Calculated properties

Formula  Symmetry  Case  Functional  Remark  Result
4H-SiC  -  Si-site P adjacent to C-site P, lowest-energy configuration for each charge state  HSE06  not checked against measurements  relaxation volume in charge state 0 10.9 Å3; rate of change of formation energy with (001) in-plane biaxial tensile strain at charge 0 -300 meV/%; dE_f/dε for uniaxial stress ∥ [100] (ε > 0 in tension, q = 0, min. over orientations) -138 meV/%; strain derivative of the defect formation energy for uniaxial stress along [100] (tensile strain positive), charge state 0, maximum over defect orientations -80 meV/%
bare Cu(111)  -  HfI4 adsorbed on a full inhibitor layer of acetylacetone (enol) (bound by Hacac → C5H7O2* + ½ H2; 2.7 per nm²), less one molecule per cell,, 1.48 nm² cell  transition-state theory on r²SCAN+rVV10  not checked against measurements; the inhibitors move aside, over an unknown barrier; with estimated vibrations  Arrhenius E_des for intact molecular desorption at 250 °C 3.55 eV; base-10 logarithm of the Arrhenius A factor for non-dissociative desorption in s⁻¹ at 250 °C 18.2; decadic logarithm of the molecular desorption rate constant in s⁻¹ at 150 °C -24.2; decadic logarithm of the molecular desorption rate constant in s⁻¹ at 250 °C -16.1; decadic logarithm of the molecular desorption rate constant in s⁻¹ at 350 °C -10.6
cubic perovskite SrTiO3  -  Ti-site Mo  r²SCAN  the spin is unsure  number of unpaired spins in charge state +2 0.0; number of unpaired spins in charge state +1 1; number of unpaired spins in charge state 0 2; number of unpaired spins in charge state -1 3; Mo site-projected magnetic moment inside the PAW augmentation sphere, defect charge 0 1.30 Bohr magnetons; Mo site-projected magnetic moment inside the PAW augmentation sphere, defect charge -1 1.83 Bohr magnetons
the gas-phase protolysis Ti(N(CH3)2)4 + N2H4 → Ti(N(CH3)2)3(NH2NH) + HN(CH3)2  -  -  PBE0-D3(BJ)//ωB97X-D3(BJ)  the same calculation in ωB97M-V missed its lab check on transition metals' reaction enthalpies  Δ_rH(298 K) -10.0 kJ/mol
(Zn, Zr)-codoped w-AlN with Zn on 4.17% and Zr on 4.17% of cation sites  -  zero external stress, random alloy modelled by one Al44Zn2Zr2N48 SQS, no domain walls  r²SCAN+rVV10  this method missed its lab check  piezoelectric modulus d33 6.4 pm/V; piezoelectric modulus d31 -2.6 pm/V; piezoelectric modulus d15 -2.9 pm/V; effective piezoelectric coefficient d33,f of a clamped film along c 4.70 pm/V
gaseous CuCl(OH)⁺  -  triplet, cation of: chloro(hydroxo)copper  PBE0-D3(BJ)//ωB97X-D3(BJ)  the singlet is spin-contaminated, so the true gap is probably about twice this; a ground state's spin is unsure  relative electronic energy of the singlet (triplet = 0) 0.11 eV
a-InGaZnO4 cooled at a rate of 270 × 10¹² K/s  -  O atom (bonded to 1 In and 2 Ga; 3.26 Å from the defect) at an O vacancy (charge +2; the missing O was bonded to 3 In and 1 Ga; nearest metals In at 2.0 Å, In at 2.2 Å, Ga at 2.8 Å, In at 2.8 Å and In at 3.5 Å)  r²SCAN  such values missed their lab check; a learned potential made the glass; the structure isn't a minimum in HSE06; includes a lasting rearrangement of the glass  ¹⁷O NMR quadrupolar coupling parameter C_Q 5.68 MHz; asymmetry parameter of the nuclear quadrupole interaction 0.41
H-terminated Si(111) (one H per surface Si atom)  -  etch step (*Si)GeCl3 + H2O(g) → *SiH + GeCl3(OH)(g) (H2O breaking the last Ge-Si back bond), cell area 1.15 nm²  r²SCAN+rVV10  this method missed its lab check on barriers  activation barrier relative to the adsorbed reactants 2.40 eV; ΔE_TS vs. isolated reactants 2.13 eV; transition-state energy relative to the adsorbed products 1.93 eV
coincidence interface of RuAl(110) with Ti-terminated TiN(111)  -  13:21 surface unit cells, twist angle 11.3°, in-plane strain in TiN of 1.7% and -1.2%  r²SCAN  an idealized interface  closest approach of Al and N atoms across the interface 3.57 Å; closest approach of Al and Ti atoms across the interface 2.63 Å; closest approach of Ru and N atoms across the interface 3.34 Å; closest approach of Ru and Ti atoms across the interface 2.37 Å
one Ti atom on a free-standing trigonal-prismatic (1H) WSe2 monolayer missing two adjacent Se atoms from its upper face  -  at the top of the penetration barrier  r²SCAN+rVV10  the top is a crossing of two electronic states  deformation energy of the sheet 2.76 eV
zinc blende Al0.83Sc0.17N doped with 8.33% In on the cation sites  -  σ = 0, single SQS configuration, Al36Sc8In4N48  r²SCAN+rVV10  -  effective coordination number of N 3.8; mean bond length of nitrogen atoms 1.933 Å
gaseous GeCl3(NH2)  -  name: aminotrichlorogermane  ωB97M-V//ωB97X-D3(BJ)  not checked against measurements  ionisation energy (vertical) 10.84 eV; adiabatic ionization energy 9.93 eV; adiabatic electron affinity 1.47 eV; vertical electron detachment energy of the anion 3.38 eV
Zn in place of one Si atom in the top plane of the Ni/Si-terminated NiSi(111) surface  -  axes b < a < c  BEEF-vdW on rescaled rev-vdW-DF2 geometries  the same calculation in rev-vdW-DF2 missed its lab check on pure metals  substitution energy E_sub (Zn on the Si site, elemental solid reference states) 0.07 eV; seg. energy (ref. like site at depth 4.9 Å, negative favors this site) -0.52 eV
lone Mo adatom on stepped Ir(111) at the B step (triangular microfacet)  -  -  r²SCAN+rVV10  this method missed its lab check on barriers; the program warned about an electronic state  E_a for hopping along the step foot 0.806 eV
pseudomorphic Pt/Ag(110)  -  -  rev-vdW-DF2  the same calculation in r2SCAN+rVV10 missed its lab check on wetting; two layers have merged into one denser, buckled layer  layer-resolved formation energy per atom, ML 2, relative to unstrained bulk metal -0.11 eV; layer-resolved formation energy per atom, ML 3, relative to unstrained bulk metal 0.24 eV
splitting of surface-bound SiHF3 into surface-bound SiF3 and one hydrogen adatom on the silicon/titanium-terminated (131) face of C54 TiSi2 (a-axis shortest, c-axis longest)  -  -  RPBE//rev-vdW-DF2  no saddle, as the path falls straight to the products  energy barrier of the proposed pathway from the adsorbed reactant 0.01 eV; peak energy of the proposed reaction pathway with respect to the gaseous reactant -0.45 eV
rutile GeO2  P42/mnm  vacancy of Ge, charge 0, spin 1, about Cs symmetry, nucleus: Ge with 6 O at 1.78 to 2.13 Å, 2.83 Å from the atom with the most spin  PBEsol on HSE06 geometries  a lower, rearranged state exists; the state is in doubt; the ground state is unsure; the sign means little, as η is near 1  ⁷³Ge quadrupolar coupling constant 17.1 MHz
amorphous SiO2 with 4.1 OH per nm²  -  reaction O-H* + HfCpCl3 → O-Hf(C5H5)Cl2* + HCl (HfCpCl3 = trichloro(cyclopentadienyl)hafnium) at a full inhibitor layer of bis(dimethylamino)dimethylsilane (bound by SiMe2(NMe2)2 + H* → SiC4H12N* + C2H7N; 2.1 per nm²), 1.45 nm² cell, gas at 10 Pa  transition-state theory on HSE06-D3(BJ)//r²SCAN+rVV10  not checked against measurements; one patch of a glass that a learned potential made; the slab has a lower form; with estimated vibrations  activation energy for reaction out of the adsorbed state from the Arrhenius equation at 250 °C 1.09 eV; log10 of the first-order rate constant for reaction of the adsorbed species, in s⁻¹, at 250 °C 0.7; log10 of the rate constant of the reverse reaction in s⁻¹ at 250 °C 10.9; decadic logarithm of the reaction probability per incident molecule at 250 °C -9.8
free pair of neutral fluorine and rhodium atoms  -  lowest state found, V(r)/(Z_1Z_2e²/4πε_0r)  scalar-relativistic r²SCAN  not checked against measurements  ratio of the interatomic potential to the unscreened nuclear Coulomb repulsion at 0.2 Å 0.262; ratio of the interatomic potential to the unscreened nuclear Coulomb repulsion at 0.25 Å 0.203; ratio of the interatomic potential to the unscreened nuclear Coulomb repulsion at 0.3 Å 0.159; ratio of the interatomic potential to the unscreened nuclear Coulomb repulsion at 0.35 Å 0.126; ratio of the interatomic potential to the unscreened nuclear Coulomb repulsion at 0.4 Å 0.103; ratio of the interatomic potential to the unscreened nuclear Coulomb repulsion at 0.45 Å 0.0845
the gas-phase reaction Pt(MeCp)Me3 + H2 → PtHMe3 + MeCpH  -  -  transition-state theory on PBE0-D3(BJ)  not checked against measurements; the saddle lies below the separated products; a species has a lower, rearranged form; oxidative addition wasn't searched  log10 of the effective first-order rate constant in s⁻¹ for 100 Pa of coreactant at 200 °C -11.8; log10 of the effective first-order rate constant in s⁻¹ for 100 Pa of coreactant at 300 °C -9.1; log10 of the effective first-order rate constant in s⁻¹ for 100 Pa of coreactant at 400 °C -7.2
BH2OH(a) → BH2(a) + OH(a) on the tungsten (110) surface  -  -  harmonic transition-state theory on RPBE//rev-vdW-DF2  -  lg(k_fwd/s⁻¹) at 200 °C 6.0; lg(k_fwd/s⁻¹) at 300 °C 7.3; lg(k_fwd/s⁻¹) at 400 °C 8.2; log10 of the backward rate constant in site⁻¹ s⁻¹ at 300 °C and unit coverages 5.3; log10 of the reactive sticking probability at 300 °C 0.0
the reaction RhF6* + Si* → RhF5* + SiF* on Si-terminated MnP-type RhSi(011) (axes b < a < c)  -  -  r²SCAN+rVV10//rev-vdW-DF2  the same calculation in rev-vdW-DF2 missed its lab check; the path may rise further; a lower minimum lies just before the saddle; only an estimate, as no saddle converged; the top lies below the separated reactants or products  transition-state energy relative to the separately adsorbed reactants -0.04 eV
M-phase (P21/c) HfO2 (-101) film with 6 layers of metal ions and vacuum on both sides  -  unpassivated  r²SCAN+rVV10  this method missed its lab check  interlayer relaxation between cation layers 1 and 2 relative to the bulk (numbered from the surface, averaged over both faces) -12.9 %; interlayer relaxation between cation layers 2 and 3 relative to the bulk (numbered from the surface, averaged over both faces) -7.8 %; interlayer relaxation between cation layers 3 and 4 relative to the bulk (numbered from the surface, averaged over both faces) 3.4 %
SiO2 on Si(001) (model 2)  -  O atom (bonded to 2 Si at 1.61 to 1.63 Å with an angle of 140°; 1.9 Å from the defect's centre; 0.3 Å into the amorphous SiO2 from the interface) at an O vacancy with added H (charge +1; 1.3 Å into the Si from the interface) in a stack  HSE06  one small model of the interface  oxygen partial atomic charge (IAO scheme, ground state) -0.89 e
ZnO(0001) (wurtzite, hydroxylated, 5.6 bridging OH/nm²)  -  surface Zn atom (bonded to 3 O, and to S of the adsorbate; 1.3 Å below the adsorbate-free surface's top heavy atom; one of 2 alike) beside the adsorbed product of the step OH* + EtSH → SEt* + H2O, adsorption density 0.92 nm⁻²  HSE06 ΔSCF on r²SCAN+rVV10 geometries  its lab check passed, but had no case like this; the slab has an unscreened polarization field; the slab's own field lowers the top's lines by roughly 0.2 eV against the substrate's; the product may have lower forms  Zn 2p3/2 binding energy shift relative to the substrate peak 0.41 eV
a-Si3N4 surface bearing 4.3 NH2 groups and 4.3 NH groups per nm²  -  reaction NH2* + BuSH → SBu* + NH3 (BuSH = butanethiol), supercell area 1.16 nm², p_gas = 10 Pa  transition-state theory on ωB97M-V//r²SCAN+rVV10  not checked against measurements; its edge-sharing tetrahedra may be unusually reactive; one patch of a glass that a learned potential made; the slab has a lower form  E_A (Arrhenius) for volatile product desorption at 250 °C 0.43 eV; log10[k_des(product) (s⁻¹)] at 250 °C 10.7
an extra Cu atom in amorphous TaN  -  relaxed from the largest voids, mean over sites  PBEsol on r²SCAN geometries  the same calculation in r2SCAN missed its lab check; a learned potential made the glass; single hops understate the barrier to diffusion  E_m of the easiest single hop 1.71 eV; solution energy at the saddle point of the lowest-barrier hop, relative to bulk Cu 2.49 eV
wurtzite CdS  P63mc  Cd-site Al  DD-RSH-CAM  this method missed its lab check  highest stable defect charge state 1 e; minimum stable charge q_min 0.00 e
free pair of neutral oxygen and strontium atoms  -  lowest-energy electronic solution found, vs. two non-interacting atoms  scalar-relativistic LDA  not checked against measurements  interaction energy at a separation of 0.15 Å 10067.2 eV; interaction energy at a separation of 0.2 Å 5874.7 eV; interaction energy at a separation of 0.25 Å 3766.9 eV; interaction energy at a separation of 0.3 Å 2486.4 eV; interaction energy at a separation of 0.35 Å 1693.8 eV; interaction energy at a separation of 0.4 Å 1190.7 eV
(100) surface of β-ZrF4 with one ZrF4 unit added  -  reaction ZrCl* + 3 F* → ZrF3Cl(g) at the added Zr atom (originally bonded to 6 F), 1.54 nm² supercell  rev-vdW-DF2//r²SCAN+rVV10  not checked against measurements  desorption energy of the volatile etch product 1.27 eV
pre-reaction complex of the gas-phase protolysis BCl3 + (CH3)2NNH2 → BCl2NHN(CH3)2 + HCl  -  2S+1 = 1  ωB97X-D3(BJ)  -  entropy with respect to the infinitely separated reactants (298 K, 1 bar) -182.1 J/(mol K); Hirshfeld fragment charge (first reactant) -0.37 e
an isolated pair of neutral Cr and Fe atoms  -  lowest electronic state found, classical scattering by the repulsive part of the potential, by centre-of-mass energy  scalar-relativistic LDA  not checked against measurements  MTCS at 100 eV 2.79 Å²; MTCS at 300 eV 1.78 Å²; MTCS at 1000 eV 0.992 Å²; MTCS at 3000 eV 0.519 Å²